Simulation summary

Q: What does r2SCAN+U+rVV10 give for Pb2Mn3O8 (C2/m)?
A: The sizes of spin moments (with spin-orbit coupling, Mn) is 2.63 μB and the net spin moment (with spin-orbit coupling) is 8.99 μB per formula unit.

Task: estimate the r2SCAN+rVV10 result for ScPu2Br6 (C2/m).
Answer: sizes of spin moments (with spin-orbit coupling, Sc) 0.49 μB, sizes of spin moments (with spin-orbit coupling, Pu) 5.14 μB and net spin moment (with spin-orbit coupling) 12.74 μB per formula unit

Q: What does r2SCAN+rVV10 give for KPuBr4 (C2/m)?
A: The sizes of spin moments (with spin-orbit coupling, Pu) is 4.62 μB and the net spin moment (with spin-orbit coupling) is 4.86 μB per formula unit.

Task: estimate the r2SCAN+rVV10 result for BiUSe4 (C2/m).
Answer: sizes of spin moments (with spin-orbit coupling, U) 1.23 μB

Q: What does r2SCAN+rVV10 give for Ca3Cu2O4I2 (I4/mmm)?
A: The sizes of spin moments (with spin-orbit coupling, Cu) is 0.49 μB.

Task: estimate the r²SCAN result for BaSbF6 (C2/m).
Answer: sizes of spin moments (with spin-orbit coupling, Sb) 0.17 μB

Task: estimate the r2SCAN+rVV10 result for MnSbSe4 (P2/m).
Answer: sizes of spin moments (with spin-orbit coupling, Mn) 3.31 μB and net spin moment (with spin-orbit coupling) 2.77 μB per formula unit

Q: What does r2SCAN+rVV10 give for SrEuI2F2 (P4mm)?
A: The sizes of spin moments (with spin-orbit coupling, Eu) is 6.75 μB and the net spin moment (with spin-orbit coupling) is 6.98 μB per formula unit.